DFT results

* clean (110) surface of GaAs, surface As atom (bonded to 2 Ga, and to O of the adsorbate; 0.2 Å above the adsorbate-free surface's top heavy atom) beside adsorbed atomic O, coverage 0.74 × 10¹⁴ cm⁻²: HSE06 ΔSCF on r²SCAN+rVV10 geometries (remark: its lab check passed, but had no case like this; its calibration, in a metal, may not carry over; a bond of the surface opens) EB(As 3d5/2) (adsorbate-free surface E_vac = 0, calibrated to one experimental line) 46.26 eV
* clean (110) surface of InAs, surface As atom (bonded to 3 In, and to W of the adsorbate; 0.4 Å below the adsorbate-free surface's top heavy atom) beside the adsorbed product of the step WF6 → WF5* + F*, coverage 0.64 × 10¹⁴ cm⁻²: HSE06 ΔSCF on r²SCAN+rVV10 geometries (remark: its lab check passed, but had no case like this; its calibration, in a metal, may not carry over; the product may have lower forms; less sure, as electrons probably drifted into a level that the hole pulls down) EB(As 3d5/2) (adsorbate-free surface E_vac = 0, calibrated to one experimental line) 45.77 eV
* Pd(111) (clean surface), As atom (bonded to 3 Pd of the surface) of reacted AsH3 (split into As (on Pd) and 3 × H (on Pd)), coverage 0.95 × 10¹⁴ cm⁻²: RPBE ΔSCF on r²SCAN+rVV10 geometries (remark: its lab check passed, but had no case like this; its calibration, in a metal, may not carry over; other products may be lower) binding energy of the As 3d5/2 photoemission line (zero at the Fermi level, calibrated using one measured line) 40.87 eV